DFT-LDA gives HfSi₃C₄ [#215] (Imm2-ordered, unlike-pair fraction 50%) an electron effective mass of 0.37 m₀.
DFT (PBEsol) predicts that wolframite-type InVO₄ [#13] (+1.6% biaxial strain parallel to (001)) has an electron effective mass of 1.93 m₀.
AM05 gives AlSn2NbO6 [Amm2] an electron effective mass of 0.84 m₀.
MGGAC gives RbKPb₂P₂ [#156] an electron effective mass of 0.17 m₀.